Simulation summary

We ran DFT (LDA) on the (11-20) surface of SrHfP2 [R3m] (7.6 Å film) and found that its computed band gap is 0.2 eV.